## gaseous PCl5⁻, doublet, anion of: phosphorus pentachloride
ωB97X-D3(BJ) results
shortest distance from the central phosphorus atom to a ligand chlorine atom: 2.047 Å
maximum centre-to-ligand P–Cl distance: 2.213 Å
narrowest Cl–P–Cl angle: 89 °
θ_max(Cl–P–Cl): 169 °